## Mg3Ti2O7 (space group Cmc21), at 600 K
DFT-r2SCAN results
lattice thermal conductivity κL in the a direction: 2.6 W/m-K
κph ∥ b: 2.8 W/m-K
lattice thermal conductivity along the c axis: 2.5 W/m-K